Computed values

Task: estimate the PET-OMat-S (machine-learned potential) result for Gd3AlGe [Pm-3m].
Answer: formation enthalpy -0.05 eV atom⁻¹